Simulation summary

DFT (r2SCAN) predicts that Ca2Pt4Ge3P (P-4m2, no. 115) has a calcium electric field gradient (V_zz) of -0.38 ×10²¹ V/m², a calcium electric field gradient (EFG) asymmetry parameter of 0.13, a magnitude of the Ca quadrupole coupling constant of 0.374 MHz, a highest pure quadrupole resonance frequency of calcium of 0.080 MHz, a phosphorus electric field gradient (V_zz) of -3.34 ×10²¹ V/m² and a phosphorus electric field gradient (EFG) asymmetry parameter of 0.00.